DFT results

We ran DFT (r2SCAN) on MgCuGa (Pnma, orthorhombic) and found that its reflectance trough wavelength is 550 nm and its reflectance at the dip is 65 %.